DFT results

Q: What does r2SCAN give for CuMnGaSe3 (Cm) (remark: may be too low, without LO-TO splitting)?
A: The maximum phonon frequency is 272 cm^-1.

Q: What does r2SCAN+U give for Mn<sub>5</sub>Sr<sub>6</sub>O<sub>15</sub> (R32)?
A: The maximum phonon frequency is 719 cm^-1, the highest long-wavelength LO phonon frequency ω<sub>LO</sub> is 713 cm^-1, the average phonon frequency ⟨ω⟩ is 328 cm^-1, the Debye temperature from the mean lattice vibrational frequency is 629 K, the largest gap in the vibrational density of states (VDOS) is 25 cm^-1 and the zero-point energy (ZPE) is 60.9 meV per atom.

Q: What does r2SCAN give for WN2 (P6422)?
A: The maximum phonon frequency is 1224 cm^-1.

Q: What does r2SCAN+U give for CoAg<sub>6</sub>F<sub>12</sub> (P-1) (remark: may be too low, without LO-TO splitting)?
A: The maximum phonon frequency is 497 cm^-1.

Task: estimate the r2SCAN result for ScAgBa<sub>2</sub>O<sub>4</sub> (P4/mmm).
Answer: maximum phonon frequency 731 cm^-1, highest long-wavelength LO phonon frequency ω<sub>LO</sub> 645 cm^-1, average phonon frequency ⟨ω⟩ 250 cm^-1, Debye temperature from the mean lattice vibrational frequency 479 K, largest gap in the vibrational density of states (VDOS) 47 cm^-1 and zero-point energy (ZPE) 46.4 meV per atom

Q: What does r2SCAN+rVV10 give for SnI2O6F2 (P21)?
A: The maximum phonon frequency is 858 cm^-1, the highest long-wavelength LO phonon frequency ω<sub>LO</sub> is 858 cm^-1, the average phonon frequency ⟨ω⟩ is 345 cm^-1, the Debye temperature from the mean lattice vibrational frequency is 661 K, the largest gap in the vibrational density of states (VDOS) is 115 cm^-1 and the zero-point energy (ZPE) is 64.1 meV per atom.

Q: What does r2SCAN give for CeNF (P4/nmm)?
A: The maximum phonon frequency is 646 cm^-1, the highest long-wavelength LO phonon frequency ω<sub>LO</sub> is 612 cm^-1, the average phonon frequency ⟨ω⟩ is 277 cm^-1, the Debye temperature from the mean lattice vibrational frequency is 530 K, the largest gap in the vibrational density of states (VDOS) is 0 cm^-1 and the zero-point energy (ZPE) is 51.4 meV per atom.

Q: What does r2SCAN+rVV10 give for ordered In<sub>0.75</sub>Al<sub>0.25</sub>Sb (P-43m)?
A: The maximum phonon frequency is 301 cm^-1, the highest long-wavelength LO phonon frequency ω<sub>LO</sub> is 300 cm^-1, the average phonon frequency ⟨ω⟩ is 137 cm^-1, the Debye temperature from the mean lattice vibrational frequency is 263 K, the largest gap in the vibrational density of states (VDOS) is 98 cm^-1 and the zero-point energy (ZPE) is 25.5 meV per atom.